Computed values

| Compound | Space group | Method | Result |
|---|---|---|---|
| Sc5Co4Pb | P4/mmm | GGA-PBEsol | C13 53.96 GPa; C33 144.0 GPa; C44 30.77 GPa; maximum local spin moment 0.374 μ_B; Hill-averaged Poisson ratio 0.312; longitudinal sound velocity vl (polycrystalline) 4.712 km s⁻¹ |
| B2PN | I-42d | r²SCAN | C13 115.0 GPa; C33 483.8 GPa; C44 264.9 GPa; Hill-averaged Poisson ratio 0.133; Vickers hardness predicted by an empirical model 35.69 GPa; longitudinal sound velocity vl (polycrystalline) 13.18 km s⁻¹ |
| Sc2Se2Te | R3m | rVV10 | C13 15.17 GPa; C33 49.91 GPa; C44 12.05 GPa; Hill-averaged Poisson ratio 0.258 |
| InSnO3 | P-31m | GGA-PBEsol | C13 56.05 GPa; C33 111.7 GPa; C44 16.02 GPa; Hill-averaged Poisson ratio 0.351; longitudinal sound velocity vl (polycrystalline) 4.773 km s⁻¹; transverse wave speed cT in a polycrystalline solid 2.286 km s⁻¹ |
| Fe5Pt3 | I4/mmm | r²SCAN | C13 180.9 GPa; C33 232.8 GPa; C44 35.26 GPa; maximum local spin moment 3.187 μ_B; Hill-averaged Poisson ratio 0.412; longitudinal sound velocity vl (polycrystalline) 4.362 km s⁻¹ |
| Ir8Fe | I4/mmm | r²SCAN | C13 235.2 GPa; C33 553.2 GPa; C44 242.4 GPa; maximum local spin moment 3.087 μ_B; Hill-averaged Poisson ratio 0.250; longitudinal sound velocity vl (polycrystalline) 5.413 km s⁻¹ |
| Ca4N2BrI | R-3m | r²SCAN | C13 25.14 GPa; C33 103.7 GPa; C44 31.56 GPa; Hill-averaged Poisson ratio 0.229; longitudinal sound velocity vl (polycrystalline) 5.371 km s⁻¹; transverse wave speed cT in a polycrystalline solid 3.184 km s⁻¹ |
| RbCuF6 | R-3m | GGA-PBEsol | C13 7.49 GPa; C33 40.26 GPa; C44 1.69 GPa; Hill-averaged Poisson ratio 0.392; longitudinal sound velocity vl (polycrystalline) 2.470 km s⁻¹; transverse wave speed cT in a polycrystalline solid 1.041 km s⁻¹ |